Calculated properties

crystal  symmetry  system  functional  remark  theoretical band gap [eV]
SnTi3  Cmcm  -  rev-vdW-DF2  -  0.00
CdBaS2 (001) surface  Pnma  20.7 Å film  HISS  -  2.85
Ti2FeSi2 (100) surface  P4/mbm  12.0 Å film  BEEF-vdW  -  0.00
ordered BeHg0.5Zn1.5S3 (100) surface  C2  5.6 Å film  sX-LDA  -  2.95
ordered AlP0.5Sb0.5  Pmn21  -  DFT-HSE06  -  1.11
K2CsAsO4 (100) surface  I-42m  15.9 Å film  DFT-HSE06  -  4.43
ordered CdS0.2Te0.8 (100) surface  Imm2  6.7 Å film  DFT-HSE06  -  2.31
Mo2CuYO8  P-1  -  DFT-HSE06  doubtful: the cell's symmetry or starting geometry may have kept it from a lower structure  1.83